compound; space group; case; method; remark; result
atomic I adsorbed on Co/Si-terminated CoSi(100) precovered with 1.3 iPr-amd per nm²; -; 1.56 nm² cell, iPr-amd: N,N'-diisopropylacetamidinate; RPBE//rev-vdW-DF2; "the same calculation in rev-vdW-DF2 missed its lab check on clean surfaces; the clean surface's cell may differ in width"; weakening of adsorption relative to the clean surface (positive if weaker) 0.27 eV
Sc_Hf point defect close to the interface of amorphous HfO2 on amorphous InGaZn4O7; -; d = 0.7 Å from interface 1 into a-HfO2, local coordination 5 × O; DFT-HSE06; "one site in one model; a metastable level; involves a charge at which the stack's own anions bond to each other; this method missed its lab check; includes rebonding"; mass-weighted atomic displacement on charge capture or emission, ΔQ (+1/0) 8.3 amu^½ Å
alpha-cristobalite SiO2 (101) surface carrying 4.9 × 10¹⁴ single silanols/cm²; -; "band of the Hf-O stretch of O bonded to Ge and Hf (mixed with the skeletal bend at Ge bonded to four O; one mode per cell) at the reacting site after the step Ge-O-H* + Hf(NMe2)4 → Ge-O-Hf(NMe2)3* + HNMe2 (earlier: GeCl4 binds at O-H and loses Cl as HCl, then H2O replaces the grafted group's Cl with OH, releasing HCl (three times)), 1.6 nm² supercell"; rev-vdW-DF2; "such values missed their lab check in r2SCAN+rVV10; the product may have lower forms; less sure, as it couples to atoms that were held"; harm. freq. 469 1/cm
SiC; F-43m; in uniaxial strain normal to (111), lateral lattice held; DFT-r2SCAN; on a coarse k-mesh that may miss the band edges; bandgap at the r2SCAN peak stress 1.80 eV
ScAl; No. 221; Na-on-Sc substitution; DFT-r2SCAN; -; "q_Bader(Na) 0.75 e; magnetic moment on the Na atom 0 μ_B; V_rel 3.2 Å³; shortest Na-Al interatomic distance 2.95 Å; shortest Na-Sc interatomic distance 3.33 Å"
gas-phase ion-pair formation e⁻ + WO2(NEt2)2 → WO(NEt2)2⁺ + O⁻ + e⁻; -; -; B2GP-PLYP-D3(BJ)//ωB97X-D3(BJ); not checked against measurements; minimum energy thermochemically required for the reaction at 0 K 12.00 eV
wurtzite ZnO; -; Pt substituting for Zn (Pt_{Zn}), neutral, 2 unpaired electrons, off-centre Pt, 1×10²⁰ cm⁻³ defects; HSE06 (partly with r2SCAN force constants) + T-matrix and Boltzmann transport; "the same calculation in r2SCAN missed its lab check; leaves out scattering by the defect's spin or reorientation; the longest shear waves are probably too slow"; "mean phonon-defect scattering rate at 0.5 THz (force-constant perturbation only) 0.21 ns⁻¹; mean phonon-defect scattering rate at 1 THz (force-constant perturbation only) 5.2 ns⁻¹"
a-Sn-Zn-O (Sn:Zn = 1:2) containing an H_i defect; -; EF at the CBM, referenced to ½H2; HSE06 (relaxed in HSE06); "a learned potential made the glass; the activation energy is too high, to judge by measurements on In-Ga-Zn oxides"; standard deviation over samples of the lowest formation energy plus long-range migration barrier, charge +1 0.14 eV
cubic Y2O3; Ia-3; Al on Y's site next to Ca on Y's site, charge 0, spin 1/2, on the Y site with 6 O at a mean 2.28 Å and the Y site with 6 O at a mean 2.28 Å, about C1 symmetry, nucleus: Y with 6 O at 2.23 to 2.38 Å, 2.28 Å from the atom with the most spin; DFT-HSE06; a lower, rearranged state exists; "atomic spin population (Voronoi partitioning) -0.007 electrons; local s-channel spin population (PAW-sphere projection) -0.001 electrons; integrated p spin density inside the atomic PAW sphere -0.005 electrons; atomic d spin population ρd (PAW sphere) -0.009 electrons; f-orbital spin population in the atom's PAW sphere 0.001 electrons"
ScF3(100) at its fivefold site; -; ligand transfer F* + HBr → Br* + HF, which hands Br to a top Sc atom (originally bonded to 5 F), 1.62 nm² cell; rev-vdW-DF2//r2SCAN+rVV10; "r2SCAN+rVV10 missed its lab check on barriers; a higher saddle may lie on the way; a lower path may exist; the saddle covers only a later part of the step; the saddle may be that of another motion"; "reaction barrier with respect to the path's starting point 0.71 eV; energy of the TS referenced to the separated reactants -0.09 eV"
uncovered (110) face of tungsten; -; C atom (bonded to H, 2 C and Ru, and to W of the surface) of intact adsorbed (2,4-dimethylpentadienyl)(ethylcyclopentadienyl)ruthenium, surface concentration Γ = 0.88 nm⁻²; RPBE ΔSCF on r2SCAN+rVV10 geometries; "not checked against measurements; partly dissociated, with a bond stretched by over 18%"; core-level C 1s binding-energy shift (relative to C bonded to H, 2 C and Ru in gaseous Ru(EtCp)(dmpd), 1.43, 1.43 and 2.19 Å from its heavy neighbours, after adding the adsorbate-free surface's work function) -0.27 eV
hydroxylated monoclinic HfO2(-111), with 2.3 terminal OH and 2.3 bridging OH per nm²; -; band of the S-C stretch of CH2 bonded to C and S (one mode per cell) at the reacting site after the step OH* + EtSH → SEt* + H2O, 1.3 nm² cell; r2SCAN+rVV10; the product may have lower forms; "avg. bond length (stretching bonds) 1.828 Å; Cartesian force constant of the bonded pair projected onto the bond axis 11.3 eV/Å²"
amorphous In-Ga-Zn oxide (In:Ga:Zn = 2:1:2); -; "Ga atom (bonded to 4 O; 3.88 Å from the defect) at interstitial H (charge +1; as a hydroxyl; nearest metals Zn at 2.5 Å, In at 2.7 Å, Zn at 2.7 Å, In at 2.8 Å and In at 3.5 Å)"; HSE06 on r2SCAN geometries; "such values missed their lab check; a learned potential made the glass; includes a lasting rearrangement of the glass"; ⁷¹Ga quadrupole coupling constant (C_Q) -12.5 MHz
baddeleyite (ZrO2); -; Nb–Si complex (Nb_{Zr}–Si_{Zr}), charge -1, spin 1, about C1 symmetry, nucleus: O with 2 Zr at 2.04 to 2.12 Å and 1 Nb at 2.18 Å, 2.18 Å from the atom with the most spin; r2SCAN on HSE06 geometries; -; "¹⁷O quadrupole coupling constant 1.10 MHz; atomic spin population (Voronoi partitioning) 0.050 electrons"
Li at the coincidence interface of Cu(111) with Ru(0001); -; one solute atom per 0.72 nm², matched at 13:12 surface cells, rotated by 16.1°, Ru strained by -2.7% and -2.7%; RPBE; "the same calculation in r2SCAN missed its lab check; an idealized interface, with no sites tried inside the Ru; the conductor would break within itself first"; change in ideal work of separation per segregant atom, Rice-Wang thermodynamic model, segregant on the Ru fracture surface (negative if embrittling) -0.55 eV
one O2 molecule on free-standing graphene with a divacancy; -; -; r2SCAN+rVV10; "r2SCAN+rVV10 missed its lab check on the few such cases measured; bonds of the sheet break open; one such state, which may not be the lowest"; energy relative to the free gas, dissociated and chemisorbed -8.22 eV
loss of one H atom from adsorbed SiH3N(CH3)2 to the Si/Ti-terminated Ti5Si3(0001) surface, leaving SiH2N(CH3)2* and H*; -; -; rev-vdW-DF2; "the program warned about an electronic state; it probably has a faster way to split"; "transition-state Si–H bond length for the bond being broken 2.00 Å; magnitude of the TS imaginary frequency with the slab atoms held fixed 332 1/cm; net Bader charge on the adsorbate in the activated complex -1.02 e; ZPE correction to the forward barrier -0.08 eV"
gas-phase ligand substitution of Nb(CH3)3Cl2 with SiH3N(CH3)2, giving Nb(N(CH3)2)(CH3)2Cl2 and releasing SiH3CH3; -; -; ωB97M-V//ωB97X-D3(BJ); -; "Eckart tunneling correction factor for the highest transition state at 100 °C 1; Eckart tunneling correction factor for the highest transition state at 200 °C 1; Eckart tunneling correction factor for the highest transition state at 300 °C 1; Eckart tunneling correction factor for the highest transition state at 400 °C 1"
AlCl2F* on Al-terminated D0₂₃ (tI16) ZrAl3(110); -; -; detailed balance with unit sticking on optB88-vdW//rev-vdW-DF2; the same calculation in rev-vdW-DF2 missed its lab check on binding energies; "log10(k_des/s⁻¹) at 200 °C -6.7; log10(k_des/s⁻¹) at 300 °C -2.6; log10(k_des/s⁻¹) at 400 °C 0.3"
loss of one I atom from adsorbed SiHI3 to the Co/Si-terminated CoSi2(110) surface, leaving SiHI2* and I*; -; -; rev-vdW-DF2; "this method missed its lab check; an earlier saddle may be higher; it probably has a faster way to split; no saddle, and the path may rise further"; "energy barrier of the proposed pathway from the adsorbed reactant 0.17 eV; top of the proposed energy profile, with the gas-phase reactant as the zero of energy -0.93 eV"
aqueous half-reaction [VO2F(OH)]⁻ + H2O + e⁻ ⇌ [VOF(OH)3]²⁻; -; -; PBE0-D3(BJ)/SMD//B3LYP-D4 with 12 explicit outer waters; the method's mean absolute error on like measurements is 0.19 V; standard reduction potential E° versus the standard hydrogen electrode 0.04 V
a-In–Ga–Zn–O with cation ratio In:Ga:Zn = 10:1:1; -; "O atom (bonded to 4 In; 2.77 Å from the defect) at an O vacancy with one H 2.7 Å away (charge -1; as H on metal; the missing O was bonded to 3 In; the metals nearest to the vacant site are Ga at 1.6 Å, In at 2.1 Å, In at 2.1 Å, In at 2.2 Å and In at 3.9 Å)"; DFT-r2SCAN; "such values missed their lab check; a learned potential made the glass; it may ionize in a larger cell; metals trap two of the electrons, and in HSE06 such forms are almost never as stable as charge +1"; "¹⁷O C_Q 1.93 MHz; quadrupolar asymmetry 0.39"
bare zinc-blende ZnS(110); -; etch step XeF2(g) → F (on 1 Zn) + XeF (on 1 S) (XeF2 breaking its Xe-F bond), 1.22 nm² cell; r2SCAN+rVV10; not checked against measurements; "intrinsic activation energy (relative to the adsorbed reactant) 0.47 eV; energy of the TS referenced to the separated reactants -0.19 eV; reverse barrier 0.39 eV"
single bismuth adatom at a close-packed step of Mo(110); -; -; transition-state theory on RPBE with r2SCAN+rVV10's prefactor; the same calculation in r2SCAN+rVV10 missed its lab check on barriers; "k_terrace per path for hopping (T = 25 °C) 16000 s⁻¹; k_terrace per path for hopping (T = 100 °C) 630000 s⁻¹; k_terrace per path for hopping (T = 250 °C) 4.1e+07 s⁻¹; k_terrace per path for hopping (T = 400 °C) 4.2e+08 s⁻¹"